crystal; space group; case; method; remark; result
bare Cu(100) surface; -; ordered monolayer of the thiol C12H10S (R-SH → RS* + ½ H2, R = biphenyl-4-yl); optB88-vdW on rev-vdW-DF2 geometries; "this kind of calculation missed its lab check; without the metal adatoms that real thiolates bind"; most stable coverage by energy per molecule (among 3.94, 4.51 and 5.26) 4.51 molecules/nm²
amorphous InGaZnO4 of low density (4.75 g/cm³); -; "Ga atom (bonded to 4 O; 3.92 Å from the defect) at an O vacancy holding one H (charge +1; as H on metal; the missing O was bonded to 1 In, 1 Ga and 1 Zn; nearest metals Zn at 1.8 Å, Ga at 2.2 Å, In at 2.2 Å, Ga at 3.2 Å and Zn at 3.7 Å)"; r²SCAN; "such values missed their lab check; a learned potential made the glass"; "C_Q(⁷¹Ga) 29.6 MHz; asymmetry ηQ of the quadrupole coupling tensor 0.43"
clean Rh(111) surface; -; "C atom (bonded to 3 F and C; C-F 1.34 to 1.35 Å, C-C 1.51 Å) of intact adsorbed hexafluoroacetylacetone (enol), θ = 1.01 nm⁻²"; PBEsol ΔSCF on r2SCAN+rVV10 geometries; not checked against measurements; core-level C 1s binding-energy shift (relative to C bonded to 3 F and C in gaseous Hhfac, 1.34, 1.34, 1.34 and 1.52 Å from its heavy neighbours, after adding the adsorbate-free surface's work function) -2.28 eV
amorphous SiO2 with 4.1 OH per nm²; -; "reaction O-H* + Mo(C6H6)2 → O-Mo(C6H6)(C6H6·H)* at a full inhibitor layer of (dimethylamino)trimethylsilane (bound by SiMe3(NMe2) + H* → SiC3H9* + C2H7N; 2.8 per nm²), 1.45 nm² cell"; r2SCAN+rVV10; "a spectator ligand has slipped on or left its metal; one patch of a glass that a learned potential made; the slab has a lower form"; "QTAIM charge of the reacting O atom at the transition state -1.49 e; QTAIM charge of the reacting H atom at the transition state 0.29 e; QTAIM charge of the reacting Mo atom at the transition state 1.28 e; QTAIM charge of the reacting C atom at the transition state -0.20 e"
gas-phase ion-pair dissociation e⁻ + RuCl₃Br → RuCl₃⁺ + Br⁻ + e⁻; -; -; PBE0-D3(BJ)//ωB97X-D3(BJ); "not checked against measurements; a ground state's spin is unsure"; thermochemical threshold at 0 K 8.20 eV
zinc-blende SiGe; -; substitutional Cu impurity at the Si site (Cu_{Si}), an ordered alloy, charge 0, spin 1/2, about Cs symmetry, nucleus: Si with 4 Ge at 2.39 to 2.41 Å, 6.04 Å from the atom with the most spin, mean of 2 alike; HSE; "not the lowest state that a search found; not HSE06's ground state; probably depends on the cell's size; a mean over unlike nuclei or directions; sensitive to the k-mesh; rough, as it's sensitive to the k-mesh; the isotropic part lacks core polarization"; "A_iso(²⁹Si) -9.18 MHz; anisotropic part b of the silicon-29 hyperfine interaction (where A∥ = a + 2b) -3.15 MHz"
gas-phase dissociation GeH3(SiMe3)⁺ → GeH2(SiMe3) + H⁺; -; -; ωB97M-V//ωB97X-D3(BJ); not checked against measurements; reaction energy for dissociation at 0 K 8.41 eV
[TiF(OH)₃(H₂O)₂](aq); -; six-coordinate, distorted octahedral, singlet spin state; B3LYP-D4/C-PCM with no outer waters; -; "bond distance between Ti and F 1.873 angstrom; shortest Ti–OH bond length 1.831 angstrom; largest Ti–O(hydroxido) bond distance 1.875 angstrom; minimum Ti–O(H2O) bond distance 2.280 angstrom; length of the longest titanium–water bond 2.376 angstrom"
bare Ru(0001) surface; -; ordered monolayer of the amine C12H27N (R-NH2 → RNH2*, R = dodecyl), surface density 4.54 molecules per nm², 2 in each cell; rev-vdW-DF2; -; "n(gauche) for the tail bonds 0 per cell; average number of bonds anchoring the adsorbate to the surface 1 per molecule; mean d(N_mol–Ru_surf) 2.23 angstrom"
SiGe (F-43m) at 6.25% Ga occupancy of the Si site (1.5×10²¹ Ga atoms per cm³); -; neutral dopants arranged periodically in an ordered alloy, fixed undoped r2SCAN cell, without spin-orbit interaction; TASK on r2SCAN geometries; the same calculation in HSE06 missed its lab check; "optical effective mass of the undoped host at the same hole concentration in the rigid-band approximation 0.321 m_e; bare plasma energy for the same number of holes in the rigid bands of the undoped host 2.51 eV"
formation of cyclo[C(CH₂CH₃)CH₂CH₂CH₂CH]* and H* from cyclo[C(CH₂CH₃)CH₂CH₂CH₂CH₂]* on the NiAl(110) facet with Al/Ni termination; -; -; r2SCAN+rVV10//rev-vdW-DF2; not checked against measurements; ΔrE for separately adsorbed species -0.53 eV
isolated slab with 2 metal-atom layers built from bulk ferroelectric Pca21 HfO₂ in the (111) orientation; -; polarization along c, per 45 Å² cell: 4 H₂O on each side, 1 H⁺ removed from the positive side and added to the negative side; r2SCAN+rVV10; not checked against measurements; relaxation of the metal-layer spacing d_1,2 compared with the bulk crystal (first layer on the positive side of the polarization) -0.2 %
VSi2; P6222; Al on Si's site; RPBE + defect scattering theory; "not checked against measurements; only the initial slope, as a whole at.% may add far less"; isotropic average of the dilute-limit defect resistivity per at.% 8.17 μΩ cm per at.%
gaseous ClO; -; name: chlorine monoxide; PBE0-D3(BJ)//ωB97X-D3(BJ); this method's mean absolute error is over its lab check's limit; EA_ad 2.07 eV
second transition state in the aqueous cleavage of the Si-O bond of Si(OH)2-O in the ring Si(OH)2O(SiH2O)2 (a cluster model of strained SiO2) by H3PO4; -; "3 further explicit waters, etchant at 1 mol/L, associative path; at this point: H transfer"; ωB97M-V/SMD//B3LYP-D4; -; "Wiberg bond order between the central Si and the leaving O 0.59; IAO charge on the central Si atom 1.88 e; intrinsic atomic orbital (IAO) charge of the departing oxygen -1.03 e"
CN adsorbed on Mo(321) precovered with 9.0 C per nm²; -; 1.11 nm² cell; rev-vdW-DF2; "the surface itself rearranges; the layer rearranges into a higher form than its reference, and a lower one may exist; the search may have missed a lower arrangement of the layer; may include a further rebuilding of the surface"; "q_Bader(ads) -1.09 e; ΔΦ (after minus before adsorption) 0.26 eV; highest-frequency harmonic mode of the adsorbate 1512 cm⁻¹"
SnCl₄ on the bare (101) surface of anatase TiO₂; -; molecular adsorption, coverage 0.86 nm⁻²; HSE06-D3//r2SCAN+rVV10; not checked against measurements; energy of adsorption, negative when adsorption is favorable -1.72 eV
Si(111), with one CH3 on each top Si atom; -; etch step (*Si)3Si(CH3) + H2O(g) + H2O(g) → (*Si)2Si(CH3)(OH) + *SiH + H2O(g) (H2O breaking the Si-Si back bond, with a second H2O as the proton's relay), 1.15 nm² cell; HSE06-D3(BJ)//r2SCAN+rVV10 with a CCSD(T) cluster correction; "r2SCAN+rVV10 missed its lab check on barriers; a higher saddle may lie on the way; the saddle covers only a later part of the step"; "forward barrier from the adsorbed state 3.86 eV; ETS (relative to separated reactants) 3.44 eV"
HfZrO4; Pc; Mg on Hf's site, an ordered alloy, in its lowest form at each charge; r²SCAN; not checked against measurements; "relaxation volume ΔV_rel of the -2 charge state, Fermi energy at the valence band edge 2.3 Å³; ΔV_rel (q = -2, EF = EC) -1.8 Å³; ∂E^f/∂ε_biax, (001) plane, tensile ε > 0, q = -2, EF = VBM -12 meV/%; strain coefficient of the formation energy for uniaxial stress along [100], tension positive, charge state q = -2, EF = VBM 36 meV/%"
gas-phase reaction InCl2(NHMe) → InCl2 + NHMe; -; -; a collision-limit estimate on r2SCAN-D4//PBE0-D3(BJ); not checked against measurements; "upper-limit estimate of log10(k∞ / s⁻¹) at T = 200 °C -6.4; upper-limit estimate of log10(k∞ / s⁻¹) at T = 300 °C -2.0; upper-limit estimate of log10(k∞ / s⁻¹) at T = 400 °C 1.1"
conversion of Al(CH₃CH(CH₂)CH₃)3* and RhF₆* into Al(CH₃CH(CH₂)CH₃)3F* and RhF₅* on aluminum/rhodium-terminated RhAl(110); -; -; RPBE//rev-vdW-DF2; "no saddle, as the path falls straight to the products; further bonds break past the saddle; the top lies below the separated reactants or products"; Ea along the proposed path (from separately adsorbed reactants) -1.32 eV
beta-Si₃N₄; -; substitutional As impurity at the N site (As_{N}), charge 0, on the N site with 3 Si at 1.73 to 1.74 Å, atom: Si with 3 N at 1.72 to 1.75 Å and 1 As at 2.19 Å, 2.2 Å from the defect; HSE06 ΔSCF on r2SCAN geometries; "such values missed their lab check; the frozen core may make Si's shifts 10 to 20% too large"; Si 2p core-level shift relative to the perfect crystal -0.73 eV
W; Im3̄m; substitutional In on the W site at the maximum of the generalized stacking fault energy (GSFE) curve for 1/2[11̄1] slip on the (110) plane; RPBE on r2SCAN geometries; not checked against measurements; segregation energy at the site closest to the fault plane (negative = bound) -0.826 eV
gaseous CH3NCCH2; -; p = 10 Pa, p(N₂) = 100 Pa; unimolecular rate theory on ωB97M-V//PBE0-D3(BJ); "this method missed its lab check on main-group rates; faster routes may be missing"; "upper bound on the total one-step unimolecular decomposition rate constant, as log10(k/s⁻¹), at 100 °C -14.7; upper bound on the total one-step unimolecular decomposition rate constant, as log10(k/s⁻¹), at 200 °C -8.4; upper bound on the total one-step unimolecular decomposition rate constant, as log10(k/s⁻¹), at 300 °C -4.4; upper bound on the total one-step unimolecular decomposition rate constant, as log10(k/s⁻¹), at 400 °C -1.7; lower bound on decomposition temperature T_dec, defined by a total one-step unimolecular rate of 0.01 s⁻¹ 385 °C"